rigid-ion Morse (force field) run on MgZn2O3 in P3m1, trigonal, -1.2% uniaxial strain along [11-20] finished: ΔE vs. the undeformed cell = 0.532 meV/atom, uniaxial stress (+ tensile, − compressive) = -1.210 GPa
r2SCAN run on copper indium telluride in I-42d, tetragonal, +2% biaxial strain in the (001) plane finished: ΔE vs. the undeformed cell = 4.222 meV/atom, mean in-plane stress σ_∥ (positive = tensile) = 1.133 GPa
PET-MAD-S 1.6 (machine-learned potential) run on platinum in R-3m, rhombohedral, +1% biaxial strain in the (0001) plane finished: ΔE vs. the undeformed cell = 2.312 meV/atom, mean in-plane stress σ_∥ (positive = tensile) = 2.270 GPa
MEAM (force field) run on PdAl2 in Fm-3m, -0.5% biaxial strain in the (110) plane finished: ΔE vs. the undeformed cell = 0.283 meV/atom, mean in-plane stress σ_∥ (positive = tensile) = -0.592 GPa